With PBEsol, we obtain for Zr2CS MAX phase [P63/mmc, no. 194] (biaxial ε∥ = +1.5%, (10-10) plane) an electronic density of states near the Fermi level (within about 0.2 eV) of 0.205 states/eV per atom, a strain-induced change in total energy of 7.747 meV per atom and a mean biaxial stress (tension positive) of 5.373 GPa.